1. SnIn2Rh in P42/mnm: r2SCAN+rVV10 V/N 22.2 Å³/atom
2. RaB6 in Pm-3m, (100) surface: r2SCAN+rVV10 surface energy γ 2.23 J m⁻²
3. Na3Ge3TaSi2O14 in P321, gap: HSE06: the Bethe-Salpeter equation (on r2SCAN's bands) BSE binding energy of the lowest singlet exciton 0.897 eV, energy of the first non-dark singlet exciton relative to the lowest singlet 0.000 meV, singlet–triplet exchange splitting of the lowest exciton 135.4 meV
4. BiZnCl4 in P4/nnc: HSE06 hybrid DFT theoretical E_g (direct) 3.77 eV, theoretical SOC-corrected band gap 2.75 eV
5. ZrPbO4 in P2/c: r2SCAN meta-GGA B_0 150 GPa
6. Sn4TiZr3O12 in P1: G0W0 with spin-orbit coupling theoretical band gap E_g 3.64 eV
7. SnZnHgCuLi3SiS8 in P2, point defect Sn_{Zn}: r2SCAN, against HSE06's band edges donor level below the CBM 1.36 eV, depth of the deepest CTL from the closest band edge 1.14 eV
8. Co8Nb5Ti3Li3Si8 in Amm2: r2SCAN meta-GGA B_0 187 GPa